DFT results

crystal; symmetry; theory; result
C6H20I4N2O2Pb; P21/c; r2SCAN+rVV10; "computed min. direct gap 2.27 eV; computed Eg (with SOC) 1.38 eV"
CuNi14Mn; P4/mmm; r2SCAN meta-GGA; "avg. Bader charge (Mn) 0.67 e; avg. Bader charge (Ni) -0.05 e; avg. Bader charge (Cu) 0.05 e"
Ga3IrNb2; P63/mmc; r2SCAN meta-GGA; "plasma energy 2.81 eV; RMS Fermi velocity 3.54 ×10⁵ m/s; product of electrical resistivity ρ and carrier mean free path λ 23.5 ×10⁻¹⁶ Ω m²; lowest plasma frequency ωp 2.60 eV; largest principal plasma frequency 3.20 eV; ρλ product along the best axis 17.5 ×10⁻¹⁶ Ω m²"
Co2Ba2Ge2C; P-1; r2SCAN meta-GGA; "L* value 70; CIELAB a* (+ red, − green) 1; CIELAB b* 3; C* (CIELAB color) 4"
La2GeSe; P4/mmm; r2SCAN+rVV10; "absorptive part of the interband relative permittivity at 3 eV 8.0; absorptive part of the interband relative permittivity at 5 eV 7.9"
In6Ni5La7Ge3; P-6; r2SCAN meta-GGA; volume 23.2 Å³ per atom
Sr2Ba2Sb2S; I4/mmm; r2SCAN+rVV10; "Ba 5p electron count per atom (filled states) 6.0; normalized first moment of the occupied Ba 5p projected density of states about the VBM -13.83 eV; Sb 5s electron count per atom (filled states) 1.8; normalized first moment of the occupied Sb 5s projected density of states about the VBM -7.78 eV; Sb 5p electron count per atom (filled states) 4.9; normalized first moment of the occupied Sb 5p projected density of states about the VBM -0.94 eV"
MgCu2K3F9; P4/mmm; r2SCAN meta-GGA; net magnetization 0.13 μ_B/atom